Ru2Co3Ni9Zn2 (Fmm2, #42) by r2SCAN meta-GGA (remark: doubtful: it includes the strain energy of another functional's geometry) -> energy of mixing from RuNi6Zn and RuCo6Zn in the P4/mmm structure -17.37 meV/atom